DFT results

When W3CrFe6Ge2 (P3m1) is calculated with r2SCAN, the average volume per atom is 12.9 Å^3/atom.
We ran r2SCAN on L12 Ni3Pt and found that its average volume per atom is 11.9 Å^3/atom.
When Tl2NiF6 (P42/mmc) is calculated with HSE06, the average volume per atom is 16.5 Å^3/atom.
When Co2ClF3 (P2/m) is calculated with r²SCAN+U+rVV10, the average volume per atom is 13.8 Å^3/atom.
We ran r2SCAN on Co5Ni3 (Pn-3m) and found that its average volume per atom is 10.9 Å^3/atom.
We ran r²SCAN+rVV10 on Bi2SO5 (Pc) and found that its average volume per atom is 13.8 Å^3/atom.
We ran r2SCAN on ZrPdSi (Pnma) and found that its average volume per atom is 16.4 Å^3/atom.
When Ga2SiS5 (C2/m) is calculated with r²SCAN+rVV10, the average volume per atom is 22.7 Å^3/atom.